Simulation summary

With r²SCAN, we obtain for an O atom (bonded to 1 In and 3 Ga; 3.13 Å from the defect) at an O vacancy holding one H (charge -1; as H on metal; the missing O was bonded to 1 In and 2 Ga; nearest metals In at 1.6 Å, Ga at 1.7 Å, Ga at 2.0 Å, Zn at 3.4 Å and In at 3.8 Å) in amorphous multicomponent oxide with In, Ga and Zn cations in a mole ratio of 1:2:1 (remark: such values missed their lab check; a learned potential made the glass; metals trap two of the electrons, and in HSE06 such forms are almost never as stable as charge +1) a NQCC C_Q for ¹⁷O of -3.51 MHz and an asymmetry parameter of the nuclear quadrupole interaction of 0.45.
Calculations on the aqueous equilibrium [Ni(H2O)6]²⁺ + C7H4O3²⁻ ⇌ [Ni(C7H4O3)(H2O)4] + 2 H2O (ligand, in any protonation state: salicylate) with PBE0-D3(BJ)/SMD//B3LYP-D4 with no outer waters (remark: the same calculation in ωB97M-V/SMD missed its lab check; the method's mean absolute error on like measurements is 8.8 log units) yield a log₁₀ K_bind (25 °C) of 20.8.
Calculations on the reaction hexyne → C6H10(CH3)* (in which the surface's Si-C bond parts, with what it took from the surface in brackets; hexyne = 3-hexyne) on methylated amorphous SiO2 with 2.8 Si-CH3/nm² and 1.4 OH/nm² (model of SiOCH) (1.45 nm² supercell, gas pressure 10 Pa) with transition-state theory on HSE06-D3(BJ)//r2SCAN+rVV10 (remark: r2SCAN+rVV10 missed its lab check on sticking probabilities; one patch of a glass that a learned potential made; the slab may have a lower form; with estimated vibrations) yield a log10(r_net / s⁻¹) per site at 150 °C, competing reactions neglected of -35.0, a log10(r_net / s⁻¹) per site at 250 °C, competing reactions neglected of -28.5, a log10(r_net / s⁻¹) per site at 350 °C, competing reactions neglected of -24.1 and a log10(r_net / s⁻¹) per site at 450 °C, competing reactions neglected of -20.8.
Calculations on the CpIr(CO)2/purge/H2O/purge sequence for thermal Ir ALD on Ir(211) (doses: 10 Pa for 2 s then 100 Pa for 10 s, with 5 s purges) with a mean-field microkinetic model on rev-vdW-DF2 (worse than guessing on published processes) (remark: this model missed its lab check; every site acts as a step edge in the model; the precursor already loosens a ligand as it lands; the model has no sink for the precursor's carbon, so any that stays limits growth; self-limited growth) yield a net GPC (Ir, 300 °C) of 14 atoms/nm² and a net GPC (Ir, 400 °C) of 7.9 atoms/nm².